Calculated properties

## gaseous S(OH), name: hydroxosulfur
binary-encounter-Bethe (BEB) theory on G0W0 levels//ωB97X-D3(BJ) results
remark: not checked against measurements
total electron-impact ionization cross section at 10 eV: 0.0297 Å²
total electron-impact ionization cross section at 12 eV: 0.436 Å²
total electron-impact ionization cross section at 15 eV: 1.07 Å²
total electron-impact ionization cross section at 20 eV: 2.25 Å²
total electron-impact ionization cross section at 30 eV: 3.95 Å²
total electron-impact ionization cross section at 50 eV: 5.34 Å²